Calculations on the 90-degree Shockley partial in CdTe (F-43m) (Burgers vector b = 1/6⟨112⟩, ξ = ⟨110⟩, glide on (111), lowest-energy core configuration among those tried, dipole supercell, d$_{core}$–core = 21 Å) with r²SCAN (remark: not checked against measurements; the cell has little or no gap, so it may not be converged) yield a smallest bond angle (at the Te core) of 99 degrees and a largest bond angle (at the Te core) of 123 degrees.